DFT results

According to an optimally tuned hybrid (PBE-based), (NH$_4$)$_2$Zn$_2$P$_6$O$_{18}$·8H$_2$O (P$\bar{1}$) has an optimally tuned α$_{SR}$ of 37.1 % and a Wannier function spread (tuning orbital) of 0.88 Å².
According to an optimally tuned hybrid (PBE-based), Hf$_2$GeO$_6$ (I4$_1$/a) has an optimally tuned α$_{SR}$ of 27.2 % and a Wannier function spread (tuning orbital) of 1.12 Å².
At the an optimally tuned hybrid (PBE-based) level, Ba$_2$Ca(O$_2$)$_3$ (C2/c) shows an optimally tuned α$_{SR}$ of 36.8 % and a Wannier function spread (tuning orbital) of 1.86 Å².
According to an optimally tuned hybrid (PBE-based), Zn(OH)$_2$ (Cmc2$_1$) has an optimally tuned α$_{SR}$ of 33.8 % and a Wannier function spread (tuning orbital) of 0.86 Å².